Calculated properties

perovskite LaInO3, (001) biaxial strain, ε = -1.2%
functional: DFT (r2SCAN)
longest La–neighbour distance in the first coordination sphere: 2.937 Å
strain along the (001) plane normal: 1.185 %

LuVPO (space group Pmma, #51), in the LuVAsO lattice
functional: hybrid DFT (HSE06)
calculated band-gap energy: 1.30 eV

La2FeScSe6 (space group Fm-3m, #225), at 1 gigapascals
functional: DFT (PBEsol)
magnetic moment: 0.09 μB per atom

Co9InSn2 (space group P-3m1, #164)
functional: hybrid DFT (HSE06)
remark: doubtful
formation energy from the elements: -0.11 eV per atom

FePd2Co5 (space group I4/mmm, #139), at 1.5 gigapascals
functional: DFT (PBEsol)
volume per atom: 11.6 Å^3/atom

CdMn2O4 (space group Imma, #74)
functional: HSE03
harmonic mean of the directional hole effective masses: 1.035 m_e
Voigt–Reuss–Hill shear modulus: 52.70 GPa
Hill Young's modulus E_H: 139.9 GPa
maximum local spin moment: 4.227 Bohr magnetons
Poisson's ratio ν_H in the Hill approximation: 0.327
longitudinal wave speed c_L in a polycrystal: 5.995 km/s

CsMnRuO6 (space group P-31m)
functional: DFT (LDA)
density of states within about 0.4 eV of the Fermi energy: 0.464 states/eV per atom
spin polarisation in the vicinity of the Fermi level: 20.54 %
maximum local spin moment: 1.597 Bohr magnetons

wurtzite-stannite MgCu2SiS4, (100) biaxial strain, ε = +0.75%
functional: DFT (LDA)
average electron effective mass: 0.23 m_e

C9H5F3MoO3 (space group P1, #1), at 4 gigapascals
functional: PET-OMat-S+D3(BJ) (machine-learned potential)
lowest optical phonon frequency at Γ (imaginary shown as negative): 67.58 cm^-1

HfCdMg2 (space group P4/mmm, #123), in the TiCdMg2 lattice
functional: hybrid DFT (HSE06)
density of states within about 0.2 eV of the Fermi energy: 0.444 states/eV per atom
⟨v_F⟩: 6.173 10⁵ m/s
Voigt–Reuss–Hill shear modulus: 26.72 GPa
Hill Young's modulus E_H: 72.91 GPa
elastic stiffness coefficient c11: 110.9 GPa
elastic stiffness coefficient c12: 110.5 GPa

Mo2Rh3 (space group I4/mmm, #139), in the Hf2Rh3 lattice
functional: DFT (PBEsol)
calculated band-gap energy: 0.00 eV

CaLa2SnO6 (space group R-3, #148)
functional: GW (G0W0@HSE06)
calculated band-gap energy: 6.38 eV